Compound	System	Method	Remark	Electrostatic potential step with 3×10¹³ electrons per cm² [mV]
3L-WS₂ with AbA/CaC/AbA stacking order	sites lettered from the bottom, anions in capitals, doped by two symmetric gates, carriers at 300 K, atoms held fixed, steps are vacuum above minus below, each extrapolated to the plane midway between the outermost atoms	rev-vdW-DF2 with spin-orbit coupling	the same calculation in r2SCAN+rVV10 missed its lab check	0.0
0°-aligned heterobilayer with a MoS₂ bottom layer, a WS₂ top layer and the stacking sequence AbA CaC	sites lettered from the bottom, anions in capitals, strained to a common lattice, doped by two symmetric gates, carriers at 300 K, atoms held fixed, steps are vacuum above minus below, each extrapolated to the plane midway between the outermost atoms	rev-vdW-DF2	the same calculation in r2SCAN+rVV10 missed its lab check	212.8
rhombohedrally stacked 3L-InSe in the AbbA BccB CaaC configuration	sites lettered from the bottom, anions in capitals, doped by two symmetric gates, carriers at 300 K, atoms held fixed, steps are vacuum above minus below, each extrapolated to the plane midway between the outermost atoms	rev-vdW-DF2 with spin-orbit coupling	the same calculation in r2SCAN+rVV10 missed its lab check	-29.1
4-layer stack of H-MoTe2 in AbA BcB AbA BcB stacking	sites lettered from the bottom, anions in capitals, doped by two symmetric gates, carriers at 300 K, atoms held fixed, steps are vacuum above minus below, each extrapolated to the plane midway between the outermost atoms	rev-vdW-DF2 with spin-orbit coupling	the same calculation in r2SCAN+rVV10 missed its lab check	-38.9